We ran LDA on ZrO2:(Ca,Nb) in the polar Pca2₁ phase, on 6.25% and 12.5% of cation sites respectively (unstressed, one Zr26Nb4Ca2O64 special quasi-random structure, single-domain, long axis labelled 1, positive 3 along the polarization relative to the fluorite parent phase) (remark: not checked against measurements) and found that its piezoelectric tensor component e33 is -1.39 C/m2, its piezoelectric tensor component e31 is -1.27 C/m2, its piezoelectric tensor component e32 is -1.68 C/m2, its piezoelectric tensor component e15 is -0.09 C/m2 and its piezoelectric tensor component e24 is 0.99 C/m2.